Calculated properties

At the transition-state theory on ωB97M-V//r2SCAN+rVV10 level, the etch step (*Si)2(*SiH)SiF + HF(g) → (*Si)(*SiH)SiF2 + *SiH (HF breaking the Si-Si back bond) on Si(100)-(2×1) passivated with one H per dimer atom (two per dimer) (1.18 nm² surface cell) (remark: r2SCAN+rVV10 missed its lab check on barriers) shows a log10 of the rate in s⁻¹ at which a free site reacts over the barrier with the gas at 1 Torr, 25 °C of -19.5, a log10 of the rate in s⁻¹ at which a free site reacts over the barrier with the gas at 1 Torr, 250 °C of -9.8, a log10 of the rate in s⁻¹ at which a free site reacts over the barrier with the gas at 1 Torr, 600 °C of -4.5, a log10 k (k in s⁻¹) at 25 °C, starting from the adsorbed state of -15.6, a log10 k (k in s⁻¹) at 250 °C, starting from the adsorbed state of -3.6 and a log10 k (k in s⁻¹) at 600 °C, starting from the adsorbed state of 2.8.